First-principles data

crystal & symmetry & functional & remark & result \\
\hline
Ca4AsSe2I & P2/m & HSE06 hybrid DFT & - & computed E_g^dir 1.28 eV; computed E_gap with SO coupling 1.25 eV; computed minimum direct band gap with spin-orbit coupling 1.25 eV \\
AgCuBrCl2 & P-1 & HSE06 hybrid DFT & - & computed E_g^dir 2.03 eV \\
C6H12CaO12Zn & C2/c & r²SCAN+rVV10 & - & computed E_g^dir 4.70 eV \\
NaAg4F7 & P1 & HSE06 hybrid DFT & - & computed E_g^dir 1.82 eV \\
C8H12FeKN8 & C2/c & HSE06 hybrid DFT & - & computed E_g^dir 3.08 eV \\
C7H14CuN4S2 & P21 & HSE06 hybrid DFT & - & computed E_g^dir 3.14 eV \\
AgBi2RhO6 & R3 & HSE06 hybrid DFT & - & computed E_g^dir 0.94 eV; computed E_gap with SO coupling 0.86 eV; computed minimum direct band gap with spin-orbit coupling 0.89 eV \\
Cs2CrU2S6 & C2/m & HSE06 hybrid DFT & - & computed E_g^dir 1.49 eV \\
RbLiIrCl6 & P312 & HSE06 hybrid DFT & - & computed E_g^dir 1.27 eV \\
Fischer's salt (K3Co(NO2)6) & - & HSE06 hybrid DFT & - & computed E_g^dir 4.55 eV; computed E_gap with SO coupling 4.55 eV \\
CaGeWO6 & P-31c & HSE06 hybrid DFT & - & computed E_g^dir 4.19 eV; computed E_gap with SO coupling 4.12 eV; computed minimum direct band gap with spin-orbit coupling 4.12 eV \\
cobalt dihydroxide & C2/m & GW (G0W0@r²SCAN) & - & computed E_g^dir 3.89 eV; computed E_gap with SO coupling 3.89 eV; quasiparticle renormalization factor Z at the VBM 0.68; quasiparticle weight at the conduction band minimum 0.83 \\
C5H8NO4Tl & P21 & r²SCAN+rVV10 & - & computed E_g^dir 4.06 eV; computed E_gap with SO coupling 3.77 eV \\
CsRb2Bi2Cl9 & P-3m1 & HSE06 hybrid DFT & - & computed E_g^dir 3.81 eV; computed E_gap with SO coupling 2.67 eV; computed minimum direct band gap with spin-orbit coupling 2.83 eV \\
Ba2HoCu3O6 & P4/mmm & HSE06 hybrid DFT & 4f levels left out & computed E_g^dir 3.04 eV \\
K2ZnGeO4 & Pca2_1 & HSE06 hybrid DFT & - & computed E_g^dir 4.86 eV; computed E_gap with SO coupling 4.82 eV \\